Computed values

amorphous Ga2O3, Ga atom (bonded to 4 O; 2.79 Å from the defect) at an O vacancy with one H 2.6 Å away (charge -1; as H on metal; the missing O was bonded to 4 Ga; the metals nearest to the vacant site are Ga at 1.5 Å, Ga at 1.8 Å, Ga at 2.3 Å, Ga at 2.3 Å and Ga at 3.3 Å) by r2SCAN (remark: such values missed their lab check; a learned potential made the glass; metals trap two of the electrons) → ⁷¹Ga NMR quadrupolar coupling parameter C_Q -24.1 MHz, ηQ 0.28
amorphous gallium zinc oxide with an atomic Ga:Zn ratio of 2:1, Ga atom (bonded to 4 O; 3.37 Å from the defect) at interstitial H (charge +1; as a hydroxyl; nearest metals Ga at 2.4 Å, Ga at 2.6 Å, Zn at 2.6 Å, Ga at 2.6 Å and Zn at 3.2 Å) by HSE06 on r2SCAN geometries (remark: such values missed their lab check; a learned potential made the glass) → ⁷¹Ga NMR quadrupolar coupling parameter C_Q -19.0 MHz
amorphous indium gallium oxide with an atomic In:Ga ratio of 1:5, Ga atom (bonded to 4 O; 2.40 Å from the defect) at interstitial H (charge +1; as a hydroxyl; nearest metals Ga at 2.4 Å, In at 2.6 Å, Ga at 2.7 Å, Ga at 2.9 Å and Ga at 3.0 Å) by r2SCAN (remark: such values missed their lab check; a learned potential made the glass) → ⁷¹Ga NMR quadrupolar coupling parameter C_Q 15.5 MHz, ηQ 0.74
amorphous gallium zinc oxide with an atomic Ga:Zn ratio of 5:1, Ga atom (with a share of the trapped electrons; neighbours O at 1.89, 1.91 and 1.96 Å; nearest metal Ga at 2.50 Å; 1.57 Å from the defect) at an O vacancy (charge 0; the missing O was bonded to 3 Ga; nearest metals Ga at 1.6 Å, Ga at 1.6 Å, Ga at 2.9 Å, Zn at 3.7 Å and Ga at 3.7 Å) by r2SCAN (remark: such values missed their lab check; a learned potential made the glass) → ⁷¹Ga NMR quadrupolar coupling parameter C_Q -28.6 MHz, ηQ 0.35
a-InGaZnO (In:Ga:Zn = 1:2:1), Ga atom (bonded to 5 O at 1.87 to 2.08 Å), non-defective cell, melt-quench realization 7 by r2SCAN (remark: such values missed their lab check; a learned potential made the glass) → ⁷¹Ga NMR quadrupolar coupling parameter C_Q -19.4 MHz, ηQ 0.21